Computed values

[revPBE+D3(BJ)] SbInSe2Te, 2D slab, strained +0.5% along both in-plane axes: energy relative to the unstrained cell = 0.342 meV/atom, mean in-plane stress, positive in tension = 0.430 N/m